{"formula": "ordered ZnSe0.25S0.75", "sg": "P-43m, No. 215", "case": "point defect Sb_S, an ordered alloy", "xc": "r²SCAN", "remark": "this charge state isn't settled", "closest antimony–sulfur distance, charge state +5 [Å]": 2.51, "off-center displacement of Sb (charge state +5) [Å]": 1.86, "closest antimony–zinc distance, charge state 0 [Å]": 2.52, "off-center displacement of Sb (charge state 0) [Å]": 0.04}